Simulation summary

- bare β-Si₃N₄ (0001) surface, O atom (bonded to C; O-C 1.13 Å) of intact adsorbed Mo(CO)6, θ = 0.67 nm⁻²: r²SCAN+rVV10 (remark: the surface is metastable, as it has a lower form; at best metastable, as a reacted form is lower) z coordinate relative to the highest non-hydrogen atom of the slab without adsorbate 3.7 angstrom
- fluorinated monoclinic HfO₂(-111) surface (18.3 F/nm²), F atom (in a molecule with no bond to the surface; bonded to Cl; F-Cl 1.60 Å) of intact adsorbed ClF3, θ = 0.76 nm⁻²: r²SCAN+rVV10 (remark: the surface is metastable, as it has a lower form; partly dissociated, with a bond stretched by over 18%; a bond of the surface opens) z coordinate relative to the highest non-hydrogen atom of the slab without adsorbate 2.1 angstrom
- H-covered Ru(0001) (θ = 1 ML, fcc sites), C atom (in C8H22N2Si; bonded to N and 3 C; C-N 1.48 Å, C-C 1.53 Å) of reacted SiH2(NHtBu)2 (turned into C8H23N2Si (with H from the slab, on Ru)), θ = 0.63 nm⁻²: r²SCAN+rVV10 (remark: other products may be lower) z coordinate relative to the highest non-hydrogen atom of the slab without adsorbate 4.4 angstrom
- adsorbate-free wurtzite-type ZnO(10-10), F atom (in F5W; bonded to W; F-W 1.83 Å; one of 3 alike) of the adsorbed product of the step WF6 → WF5* + F*, θ = 0.75 nm⁻²: r²SCAN+rVV10 (remark: the product may have lower forms) z coordinate relative to the highest non-hydrogen atom of the slab without adsorbate 2.4 angstrom